First-principles data

[r²SCAN] Al8As7Sb in C2, Hg substituting for Al (site 2 of 4), 1 in 16: unit-cell edge length a = 12.85 angstrom, lattice parameter b = 5.770 angstrom, unit-cell edge length c = 11.54 angstrom, average distance from the dopant site to its 4 nearest neighbors = 2.653 angstrom, atomic volume change ΔΩ/Ω_0 = 1.095 %
[PBEsol] Si12CN15 in P-6: unit-cell edge length a = 7.690 angstrom, unit-cell edge length c = 5.811 angstrom
[r2SCAN+D4] CsBiO3 in Pm-3m: density of states within about 0.4 eV of the Fermi energy = 0.374 states/eV per atom
[MACE-MPA-0 (machine-learned potential)] L21 TiAlCo2: atomic volume = 12.4 A^3/atom
[HSE06@PBE] wurtzite AlP in P63mc, Ga substituting for Al, 1 in 18: calculated largest eigenvalue gap in the neighborhood of the Fermi level = 2.736 eV, calculated HOMO-LUMO gap = 2.736 eV; vs experiment: undoped AlP (zincblende, F-43m): band gap = 2.45 eV (298 K, indirect)
[BKS (force field)] alpha-cristobalite SiO2 in P41212, (001) surface, 5.3 Å film: surface energy σ = 3.13 J/m^2; vs experiment: SiO2 (amorphous): mean surface energy = 0.26 J/m² (296 K, total surface energy (enthalpy), heat of solution)
[PBE] alpha-silicon nitride, neutral V(N) (site 4 of 4), 28-atom simulation cell: net spin magnetization integrated over the cell = 1 μ_B, maximum site-projected spin moment = 0.287 μ_B
[r2SCAN+SOC] alpha-tin, (110) face, film thickness: 11.8 Å, termination: H: calculated energy gap = 0.28 eV; vs experiment: bulk Sn (α (gray tin), Fd-3m): band gap = 0.0 eV (zero-gap)
[PET-MAD-S 1.6 (machine-learned potential)] BiSbSeTe2 in R3m (remark: doubtful: it includes the strain energy of another functional's geometry): formation enthalpy = -0.27 eV per atom
[PBE+D3(BJ)] WSSe in P3m1, P(S) (site 3 of 4), on 1 of 12 sublattice sites: energy of substitution = 1.68 eV
[mBJ] manganite (HMnO2) (remark: not the ground state): maximum site-projected spin moment = 3.649 μ_B
[rev-vdW-DF2] ScSnGeSbSe5 in P3m1: formation enthalpy = -0.70 eV per atom